hexagonal Cd₃Cs₂N₂Se (P6/mmm)
functional: PBE
E_f: 0.1 eV per atom

trigonal Cu₂Sb₂Zr (P3̄m1)
functional: PBE
density of states within about 0.2 eV of the Fermi energy: 0.377 states/eV per atom

monoclinic CuMgO₂ (Cm)
functional: r2SCAN
remark: doubtful: it includes the strain energy of another functional's geometry
E_f: -1.7 eV per atom

Pb2Sn2I7Br, sheet, +4% biaxial strain in its plane
functional: HSE06
E_vac − E_CBM: 4.2 eV